rhombohedral ZnInGaO₄ (space group R3m), cobalt dopant on an indium site (Co_In), ordered model, charge +1, 1 unpaired electron, no free-carrier scattering, 1e20 defects/cm³ by HSE06 (partly with r²SCAN force constants) + T-matrix and Boltzmann transport (remark: the same calculation in r2SCAN missed its lab check on dopants that give free carriers; leaves out scattering by the defect's spin or reorientation; the change in the bonds probably reaches beyond the atoms calculated; the real, disordered material conducts heat much less well) → mean phonon-defect scattering rate at 0.5 THz (mass perturbation only) 0.0035 ns⁻¹, mean phonon-defect scattering rate at 1 THz (mass perturbation only) 0.054 ns⁻¹, mean phonon-defect scattering rate at 1.5 THz (mass perturbation only) 0.29 ns⁻¹, mean phonon-defect scattering rate at 2 THz (mass perturbation only) 0.69 ns⁻¹, mean phonon-defect scattering rate at 3 THz (mass perturbation only) 10 ns⁻¹, mean phonon-defect scattering rate at 4 THz (mass perturbation only) 12 ns⁻¹